{"compound": "rhombohedral BaCl3ISr", "space_group": "R3m", "method": "DFT-PBEsol", "lowest optical phonon frequency at Γ (imaginary shown as negative) [cm-1]": 43.36, "ε_∞ (isotropic average)": 3.204, "isotropically averaged refractive index n(λ → ∞)": 1.790, "Δn (n_e − n_o)": -0.007}
{"compound": "LaY2Cu", "space_group": "P4mm", "method": "HSE12s", "lowest optical phonon frequency at Γ (imaginary shown as negative) [cm-1]": 69.56}
{"compound": "rhombohedral Br6Cu2W", "space_group": "R-3", "method": "rVV10", "lowest optical phonon frequency at Γ (imaginary shown as negative) [cm-1]": 44.25}
{"compound": "BaZrAsPO8", "space_group": "Cm", "method": "DFT-PBEsol", "lowest optical phonon frequency at Γ (imaginary shown as negative) [cm-1]": -26.02, "ε_∞ (isotropic average)": 3.234, "isotropically averaged refractive index n(λ → ∞)": 1.798}
{"compound": "monoclinic Al3AsInN3", "space_group": "Pm", "method": "hybrid DFT (HSE06)", "lowest optical phonon frequency at Γ (imaginary shown as negative) [cm-1]": 83.50}
{"compound": "rhombohedral AsCTi2", "space_group": "R3m", "method": "DFT-PBEsol", "lowest optical phonon frequency at Γ (imaginary shown as negative) [cm-1]": 153.1, "phonon-limited in-plane resistivity ρ_ab at 300 K [micro-ohm cm]": 27.57, "c-axis ρ_e-ph at 300 K [micro-ohm cm]": 20.89, "dimensionless electron–phonon coupling λ_el-ph": 0.512, "mean free path l_e of conduction electrons at 300 K [nm]": 4.330}
{"compound": "tetragonal PPbSr", "space_group": "P4/nmm", "method": "MACE-MPA-0 (machine-learned potential)", "lowest optical phonon frequency at Γ (imaginary shown as negative) [cm-1]": 28.69}
{"compound": "cubic barium aluminum niobate", "space_group": "Fm-3m", "system": "at 6 GPa", "method": "DFT-PBEsol", "lowest optical phonon frequency at Γ (imaginary shown as negative) [cm-1]": 142.1, "ε_∞ (isotropic average)": 4.962, "isotropically averaged refractive index n(λ → ∞)": 2.228, "Δn (n_e − n_o)": 0.000}